Calculated properties

With DFT (PBE), we obtain for Ca-site K in tetragonal Ca2Ge (I4/mmm, No. 139) (+1.5% biaxial strain in the (001) plane, 1/16 doping) a cell parameter a of 5.174 Å, a c-axis lattice parameter of 7.226 Å, an average of the 4 shortest interatomic distances from the doping site of 3.267 Å and a relative change in volume per atom of 0.586 %.
With r2SCAN meta-GGA, we obtain for CoIr3 (Pm-3m) a volume of 13.4 Å^3/atom.
Calculations on Cs2AuCuO2 (C2/m) with AM05 yield a calculated band gap Eg of 1.31 eV.
With PBE+D3(BJ), we obtain for a two-dimensional (2D) nanosheet of 2H epsilon-GaSe (4L) an average nearest-neighbour interatomic distance of 2.468 Å, a separation of the outermost nuclei along the surface normal of 28.64 Å and a mean interlayer spacing ⟨d⟩ of 7.939 Å.
With DFT (PBE), we obtain for a (10-10) slab of rhombohedral TiTaC2 (R-3m, No. 166) (d_slab = 4.5 Å) a vacuum work function of 4.36 eV.
With PBE+D3(BJ), we obtain for InGa5Te5Se (Cm) a cell parameter a of 17.21 Å, a b of 4.087 Å, a c-axis lattice parameter of 10.37 Å, a ρ of 5.525 g/cm^3, an average nearest-neighbour interatomic distance of 2.581 Å and a cell angle beta (conventional cell) of 103.4 deg.
Calculations on In substituting for Sn in SnSi3C2Ge2 (P3m1) (1 in 4) with RPBE (remark: doubtful) yield an average DOS within approximately ±0.4 eV of the Fermi level of 0.101 states/eV per atom.
With SevenNet-l3i5 (machine-learned potential), we obtain for a neutral Mg self-interstitial in chloromagnesite (MgCl2) (biaxially strained by +2% in the (0001) plane, supercell of 36 atoms, chlorine-rich) (remark: doubtful: it includes the strain energy of another functional's geometry) a defect formation energy of 7.79 eV.